Calculated properties

With ωB97M-V/SMD//B3LYP-D4, we obtain for the second transition state (TS2) on the pathway in which OH⁻ attacks Si(OH)3-Ge(GeH3)3 (a cluster representing SiGe) in water and breaks its Si–Ge bond (3 further explicit waters, etchant at 1 mol/L, associative path; at this point: Si-Ge breaks) a Si-Ge Wiberg bond order (bond to the leaving group) of 0.39, an IAO charge on the central Si atom of 1.79 e and a leaving Ge atom charge (IAO) of -0.34 e.
Calculations on the first transition state in the aqueous cleavage of the Si-Ge bond of Si(SiH3)2(OH)-GeH3 (a cluster model of SiGe) by OH⁻ (3 further explicit waters, etchant at 1 mol/L, associative path; at this point: Si-O forms and H transfer) with ωB97M-V/SMD//B3LYP-D4 yield a Si-Ge Wiberg bond order (bond to the leaving group) of 0.94, an IAO charge on the central Si atom of 0.56 e, a leaving Ge atom charge (IAO) of 0.19 e and a Wiberg bond index of the forming Si–O bond of 0.08.